DFT results

cubic Fe3Si in #225, Sn incorporated on the Si sublattice, 1-in-8 replacement | GGA-PBEsol | density of states within about 0.4 eV of the Fermi level: 0.898 states/eV per atom | spin polarisation near the Fermi level: 11.31 % | largest spin moment on one atom: 2.556 μB
HfCoAl2 in Cmcm, (001) surface, 9.9 Å film | DFT-LDA (remark: doubtful: it includes the strain energy of another functional's geometry) | surface energy: 2.30 J/m2
orthorhombic Ac2Cu2O2SeS in #74 | GGA-PBEsol | mean electron mass: 0.44 m_e
tetragonal Y5Al3C4 in #127, P incorporated on the C sublattice (next to 1 Al), 1-in-16 replacement | GGA-PBEsol | density of states within about 0.4 eV of the Fermi level: 0.339 states/eV per atom
orthorhombic Mo12Ir2PtAl in #25, neutral interstitial H, simulation box of 32 atoms | DFT-LDA | density of states within about 0.4 eV of the Fermi level: 0.846 states/eV per atom
triclinic NaYP2S6 in #2, neutral S vacancy (site 1 of 6), simulation box of 40 atoms | SG4 | calculated widest gap near the Fermi level: 2.213 eV | calculated gap between filled and empty levels: 2.213 eV
orthorhombic Mg3V2O8 in #64, Te incorporated on the Mg sublattice (site 2 of 2), 1-in-6 replacement | DD-RSH-CAM (remark: doubtful) | calculated widest gap near the Fermi level: 3.822 eV | calculated gap between filled and empty levels: 3.822 eV; vs experiment: undoped Mg3V2O8 (Cmce): optical gap 3.85 eV (fundamental absorption boundary, optical absorption)
In4PAs3 in Pmn21, (100) surface, 6.4 Å film | HISS | calculated band gap: 1.25 eV
monoclinic Cs2Na2LiBr5 in #12 | PET-OMat-S+D3(BJ) (machine-learned potential) | volume: 32.8 Å³/atom
trigonal HfZr2SiC4 in #156, (11-20) slab, 6.9-Å-thick slab | vdW-DF2 | ionization energy: 3.63 eV
CsCl-type NpAs, (110) slab, 7.3-Å-thick slab | MS-PBEl | net moment: 2.04 μB/atom
VNi, (110)-oriented slab, approx. thickness: 9 Å, orientation: {100} (parent cubic basis), substitution: Pt for outermost Ni | HSE | density of states within about 0.2 eV of the Fermi level: 0.769 states/eV per atom